compound	space group	system	method	remark	result
HfTiV4H8	I-4	-	LAK	-	density of states within about 0.4 eV of the Fermi level 0.438 states/eV per atom
Co<sub>3</sub>Ni<sub>2</sub>Si<sub>10</sub>	R-3m, #166	(11-20) plane strained biaxially by -1.5%	DFT-LDA	-	density of states within about 0.4 eV of the Fermi level 0.203 states/eV per atom; energy relative to the unstrained cell 6.547 meV/atom; mean in-plane stress, positive in tension -5.731 GPa
RuCo<sub>2</sub>NiSi<sub>8</sub>	R3m, #160	-3% strain along the [0001] axis, no transverse cell relaxation	DFT (PBE)	-	density of states within about 0.4 eV of the Fermi level 0.324 states/eV per atom; energy relative to the unstrained cell 11.77 meV/atom; uniaxial stress, positive in tension -9.202 GPa
TaMo<sub>3</sub>S<sub>8</sub>	P-6m2, #187	(0001) plane strained biaxially by +3%	GFN1-xTB (tight binding)	doubtful: it relaxed to a cell whose proportions differ from the given one's by over 8%	density of states within about 0.4 eV of the Fermi level 0.238 states/eV per atom; energy relative to the unstrained cell 18.12 meV/atom; mean in-plane stress, positive in tension 5.186 GPa
Zn<sub>3</sub>O<sub>4</sub>	Fd-3m, #227	-	DFT (PBEsol)	-	density of states within about 0.4 eV of the Fermi level 0.813 states/eV per atom
Nb<sub>12</sub>Pt<sub>2</sub>AgAl	P2/m, #10	-	LAK	-	density of states within about 0.4 eV of the Fermi level 0.955 states/eV per atom
ZrMoSi<sub>4</sub>	P2, #3	(010) plane strained biaxially by -0.8%	DFT (PBEsol)	-	density of states within about 0.4 eV of the Fermi level 0.299 states/eV per atom; energy relative to the unstrained cell 2.440 meV/atom; mean in-plane stress, positive in tension -3.204 GPa
In<sub>3</sub>Li<sub>5</sub>O<sub>4</sub>	Cm, #8	-	DFT (PBE)	doubtful	density of states within about 0.4 eV of the Fermi level 0.104 states/eV per atom